First-principles data

MACE-MPA-0 (machine-learned potential) run on La4Zn2O [I4/mmm] finished: bulk modulus B = 57 GPa
PET-OMAD-S (machine-learned potential) run on LaRuSn [C2/m] finished: bulk modulus B = 77 GPa
MACE-MPA-0 (machine-learned potential) run on CoMnNi8Pt4 [P-1] finished: bulk modulus B = 210 GPa
DFT (PBEsol) run on CaGeMg [P4/nmm] finished: bulk modulus B = 48 GPa
MACE-MPA-0 (machine-learned potential) run on Ti2NiAs [P21/m] finished: bulk modulus B = 136 GPa
DFT (PBEsol) run on AsGa3In3P5 [Pm] finished: bulk modulus B = 66 GPa
r2SCAN meta-GGA run on Ge2IrNi2Si [P4mm] finished: bulk modulus B = 171 GPa
MACE-MPA-0 (machine-learned potential) run on Eu2Rh2Al8Si3Ge [I4mm] finished: bulk modulus B = 82 GPa
DFT (PBEsol) run on PSb2Sc6 [P-62m] finished: bulk modulus B = 89 GPa
SevenNet-l3i5 (machine-learned potential) run on O6Pb2RuSr [P21/c] finished: bulk modulus B = 74 GPa
DFT (PBEsol) run on AlAsSZn [Cm] finished: bulk modulus B = 72 GPa
DFT (PBEsol) run on BrCl2RbSr [P4/mbm] finished: bulk modulus B = 21 GPa